Calculated properties

With transition-state theory on ωB97M-V//r²SCAN+rVV10, we obtain for the reaction Ru(tmm)(CO)3 → Ru(tmm)(CO)2* + CO (Ru(tmm)(CO)3 = tricarbonyl(trimethylenemethane)ruthenium) at a full inhibitor layer of butanethiol (bound by BuSH → C4H9S* + H*; 0.8 per nm²) on bare amorphous HfO2 (1.19 nm² cell, gas at 10 Pa) (remark: not checked against measurements; from a constrained structure, not a true saddle; one patch of a glass that a learned potential made; with estimated vibrations) a log10 of the site-normalized net reaction rate in s⁻¹ at 150 °C, with competing channels neglected of -13.6, a log10 of the site-normalized net reaction rate in s⁻¹ at 250 °C, with competing channels neglected of -10.5 and a log10 of the site-normalized net reaction rate in s⁻¹ at 350 °C, with competing channels neglected of -8.9.
With transition-state theory on HSE06-D3(BJ)//r²SCAN+rVV10, we obtain for the reaction O-H* + AlHMe2 → O-AlMe2* + H2 (AlHMe2 = hydridodimethylaluminium) at a full inhibitor layer of (dimethylamino)trimethylsilane (bound by SiMe3(NMe2) + H* → SiC3H9* + C2H7N; 0.7 per nm²) on SiOCH model surface of methylated a-SiO2 (2.8 Si-CH3/nm², 1.4 OH/nm²) (1.45 nm² cell, gas at 10 Pa) (remark: not checked against measurements; one patch of a glass that a learned potential made; the slab may have a lower form; with estimated vibrations) a log10 of the site-normalized net reaction rate in s⁻¹ at 150 °C, with competing channels neglected of -6.2, a log10 of the site-normalized net reaction rate in s⁻¹ at 250 °C, with competing channels neglected of -5.3 and a log10 of the site-normalized net reaction rate in s⁻¹ at 350 °C, with competing channels neglected of -4.7.
With transition-state theory on rev-vdW-DF2//r²SCAN+rVV10, we obtain for the reaction Ta(NtBu)(NMe2)3 → C10H26N4Ta* + H* (by C-H scission; Ta(NtBu)(NMe2)3 = (tert-butylimido)tris(dimethylamido)tantalum) at a full inhibitor layer of aniline (bound by aniline → C6H6N* + ½ H2; 2.7 per nm²) on bare W(110) slab (1.48 nm² cell, gas at 10 Pa) (remark: not checked against measurements; a product has no bond to the surface, and might desorb; an unconfirmed saddle; assumes that the H is carried off; the inhibitors move aside, over an unknown barrier; with estimated vibrations) a log10 of the site-normalized net reaction rate in s⁻¹ at 150 °C, with competing channels neglected of -9.3, a log10 of the site-normalized net reaction rate in s⁻¹ at 250 °C, with competing channels neglected of -8.8 and a log10 of the site-normalized net reaction rate in s⁻¹ at 350 °C, with competing channels neglected of -8.5.
Calculations on the reaction MoO2Cl2 → MoO2Cl2* (between the inhibitors) at a full inhibitor layer of butanoic acid (bound by nPrCOOH → C4H7O2* + ½ H2; 5.6 per nm²), less one molecule per cell, on pristine TiN(100) (1.78 nm² cell, gas at 10 Pa) with transition-state theory on r²SCAN+rVV10 (remark: not checked against measurements; from a constrained structure, not a true saddle; the adsorbed precursor is ionized, so this holds only at about one per cell; the product can fall back, so it assumes a further step that takes 1 s; the top may be a constrained point on the way into the layer; with estimated vibrations) yield a log10 of the site-normalized net reaction rate in s⁻¹ at 250 °C, with competing channels neglected of 4.1, a log10 of the site-normalized net reaction rate in s⁻¹ at 400 °C, with competing channels neglected of 3.0 and a log10 of the site-normalized net reaction rate in s⁻¹ at 550 °C, with competing channels neglected of -0.1.